Task: estimate the DFT (r2SCAN) result for LiBS3 in Pnma.
Answer: r2SCAN E$_g$ w/o SOC 1.51 eV

Q: What does DFT (r2SCAN) give for MgCN$_2$ in No. 194?
A: The r2SCAN E$_g$ w/o SOC is 4.18 eV.

Task: estimate the DFT (r2SCAN) result for CsK$_2$B$_4$PO$_{10}$ in No. 2.
Answer: r2SCAN E$_g$ w/o SOC 5.60 eV

Q: What does DFT (r2SCAN) give for the potassium sodium aluminum hydride KNa$_2$AlH$_6$ in No. 146?
A: The r2SCAN E$_g$ w/o SOC is 3.34 eV.

Task: estimate the DFT (r2SCAN) result for C$_{14}$H$_{12}$Br$_2$O$_2$ in No. 15.
Answer: r2SCAN E$_g$ w/o SOC 4.07 eV

Task: estimate the DFT (r2SCAN) result for the yttrium copper tin telluride YCuSnTe$_3$ in No. 11.
Answer: r2SCAN E$_g$ w/o SOC 0.72 eV

Task: estimate the DFT (r2SCAN) result for C11H14Cl3NO6 in P21.
Answer: r2SCAN E$_g$ w/o SOC 4.21 eV

Task: estimate the DFT (r2SCAN) result for K$_4$ZnP$_2$S$_8$ in No. 2.
Answer: r2SCAN E$_g$ w/o SOC 2.77 eV

Task: estimate the DFT (r2SCAN) result for BiGa$_2$Al(BO$_3$)$_4$ in No. 5.
Answer: r2SCAN E$_g$ w/o SOC 4.57 eV

Q: What does DFT (r2SCAN) give for C$_{12}$H$_{11}$NO$_2$S in No. 2?
A: The r2SCAN E$_g$ w/o SOC is 2.50 eV.

Q: What does DFT (r2SCAN) give for Na$_2$Y(CO$_3$)$_2$(OH) in No. 15?
A: The r2SCAN E$_g$ w/o SOC is 5.43 eV.

Task: estimate the DFT (r2SCAN) result for the sodium strontium chloride Na$_2$SrCl$_4$ in No. 63.
Answer: r2SCAN E$_g$ w/o SOC 5.70 eV

Task: estimate the DFT (r2SCAN) result for CsK3Cu2As2 in Pm.
Answer: r2SCAN E$_g$ w/o SOC 1.10 eV

Task: estimate the DFT (r2SCAN) result for the cesium strontium arsenide CsSrAs in No. 62.
Answer: r2SCAN E$_g$ w/o SOC 1.91 eV

Q: What does DFT (r2SCAN) give for Fr$_2$NbOCl$_5$ in No. 107?
A: The r2SCAN E$_g$ w/o SOC is 2.42 eV.

Task: estimate the DFT (r2SCAN) result for the lead cadmium uranium oxide Pb$_2$CdUO$_8$ in No. 65.
Answer: r2SCAN E$_g$ w/o SOC 1.53 eV